orthorhombic MgSc4In3 (space group Pmma, no. 51) was studied in HSE06, where its electronic DOS in a window of about ±0.4 eV centered on the Fermi energy equals 0.516 states/eV per atom.

Within MS-PBEl, the (110) surface of La2InGa (space group P4/mmm) (10.7 Å film) is found to have an electronic DOS in a window of about ±0.2 eV centered on the Fermi energy of 0.873 states/eV per atom.

Within HSE06, a neutral Ag monovacancy (V_{Ag}) in orthorhombic PtAu4Ag (space group Cmc2_1, no. 36) (relative to the pure elements, supercell of 36 atoms) (remark: doubtful: it includes the strain energy of another functional's geometry) is found to have a defect formation enthalpy ΔH_f of 0.95 eV.

A Fe atom occupying a Pt lattice site (Fe_{Pt}) in tetragonal Ba3PtO4 (space group I4/mmm, no. 139) (site fraction 1/4) was studied in PBEsol, where its energy of substitution equals -0.20 eV.

monoclinic K2SrZn2Se3S (space group Cm, no. 8) was studied in r2SCAN, where its reciprocal of the direction-averaged inverse hole effective mass equals 0.790 m0.

Within r2SCAN, an Ag atom occupying a Pd lattice site (Ag_{Pd}) in B2 PdCu (site fraction 1/16) is found to have an energy of substitution of 0.14 eV.

Within PET-OMat-S (machine-learned potential), an Ag atom occupying a Hg lattice site (Ag_{Hg}) (site 2 of 5) in trigonal Hg5ZnS6 (space group P3m1, no. 156) (site fraction 1/20) is found to have an energy of substitution of 0.42 eV.

Within r2SCAN, a neutral Zr monovacancy (V_{Zr}) (8-fold site) in hexagonal ZrNiAuAl (space group P-6m2, no. 187) (cell size N_atoms = 32) is found to have an electronic DOS in a window of about ±0.4 eV centered on the Fermi energy of 0.478 states/eV per atom.